Calculated properties

crystal & space group & case & theory & remark & result \\
\hline
Pd3Ag2Al & C2/m & neutral Ag vacancy (site 2 of 3), 36-atom cell, from the pure elements & TM & doubtful: it includes the strain energy of another functional's geometry & energy of formation 0.91 eV \\
orthorhombic H2MnOCl2 (100) & No. 62 & 4.4 Å thick film & HSE06 & - & valence band maximum below the vacuum level 6.77 eV \\
tetragonal ZrO2 & - & Re on the Zr site (Re_{Zr}), site fraction 1/16 & AM05 & - & cell spin magnetic moment 0.998 μB; maximum spin magnetic moment on a single atom 0.796 μB \\
rhombohedral BaSrRhGe & No. 160 & neutral N interstitial defect (N_{i}), periodic cell with 28 atoms & r²SCAN & - & maximum host-atom displacement Δr_max 0.463 Å \\
orthorhombic SrYAgSe3 & No. 63 & P on the Se site (P_{Se}) (5-fold site), site fraction 1/18 & r²SCAN & - & substitution energy 2.60 eV \\
orthorhombic ScInZnSe3 & No. 63 & - & HISS & - & calculated electronic band gap 2.07 eV \\
Sc3PtGa5 & P-62m & (10-10) surface, 22.9 Å film & PBEsol & - & density of states within about 0.2 eV of the Fermi energy 0.382 states/eV per atom \\
InAl3AsSb3 & Cm & (010) surface, 8.7 Å film & HSE06 & - & average nearest-neighbor distance 2.579 Å; slab thickness d between the centres of the outermost atoms 7.516 Å; minimum nearest-neighbour distance 2.436 Å \\
BaSb2P & C2/m & neutral Ba vacancy, 32-atom cell, from the pure elements & PET-OMAD-S+D3(BJ) (machine-learned potential) & - & energy of formation 3.82 eV \\
FePdP & P4/nmm & (100) surface, 10.8 Å film & LDA & doubtful & work function Φ 5.12 eV \\
tetragonal CrPd12Bi3 & No. 123 & neutral vacant Pd site (Va_{Pd}) (site 1 of 5), 32-atom cell, chemical potentials of the pure elements & r²SCAN+rVV10 & doubtful: it includes the strain energy of another functional's geometry & energy of formation 1.96 eV \\
triclinic Pd4Au2Ag & No. 1 & neutral vacant Au site (Va_{Au}) (next to 3 Ag, 1 Au and 8 Pd), 28-atom cell, chemical potentials of the pure elements & HSE06 & doubtful: it includes the strain energy of another functional's geometry & energy of formation 1.62 eV \\
trigonal TiVMo2N4 (11-20) & No. 156 & 5.6 Å thick film & r²SCAN & - & density of states within about 0.2 eV of the Fermi energy 0.612 states/eV per atom \\
tetragonal K2MnCl4Br2 (101) & No. 139 & 5.7 Å thick film & PBEsol & - & maximum spin magnetic moment on a single atom 2.832 μB \\
CaMgS2O8 & P-3m1 & - & MACE-MPA-0+D3(BJ) (machine-learned potential) & - & second-order elastic constant C44 36.51 GPa; νH 0.321; polycrystalline longitudinal elastic wave velocity vl 6.304 km/s; polycrystalline shear wave velocity 3.236 km/s; θD from elastic constants 465.0 K \\
orthorhombic AgNi2GaF8 (010) & No. 65 & 10.1 Å thick film & SevenNet-0 (machine-learned potential) & - & surface energy γ 0.28 J/m^2 \\
MgHfO3 & R-3 & neutral Hf interstitial, 40-atom cell & HSE06 & doubtful: differences from other cells or methods may come from unequal k-meshes, smearings or other settings & maximum spin magnetic moment on a single atom 0.504 μB \\
WP2 & C2/m & V substituting for W, 25% V & r²SCAN & - & unit-cell edge length a 8.480 Å; lattice parameter b 3.178 Å; unit-cell edge length c 7.372 Å; average nearest-neighbor distance at the 11-coordinate dopant site 2.648 Å; relative variation of the volume per atom -1.591 % \\
cubic YScAl4 & No. 216 & Mg on the Sc site (Mg_{Sc}), site fraction 1/8 & r²SCAN & - & density of states within about 0.4 eV of the Fermi energy 0.499 states/eV per atom \\
cubic FeCoGaSi & No. 216 & - & PET-OMat-S (machine-learned potential) & - & polycrystalline longitudinal elastic wave velocity vl 6.300 km/s; polycrystalline shear wave velocity 3.273 km/s; θD from elastic constants 486.9 K \\
GaAl6P3As4 & P-1 & neutral As vacancy (next to 4 Al and 2 Ga), 28-atom cell, from the pure elements & PBEsol+D3(BJ) & doubtful: it includes the strain energy of another functional's geometry & energy of formation 1.01 eV \\
hexagonal Ta2MoN3 (11-20) & No. 187 & 5.8 Å thick film & PBEsol & - & work function Φ 4.40 eV \\
tetragonal RbCuFCl2 (100) & No. 140 & 3.6 Å thick film & LDA & - & work function Φ 6.28 eV \\
hexagonal La10Ge3As3 & No. 189 & Pb on the Ge site (Pb_{Ge}), site fraction 1/6 & SOGGA & doubtful: it includes the strain energy of another functional's geometry & substitution energy 0.59 eV \\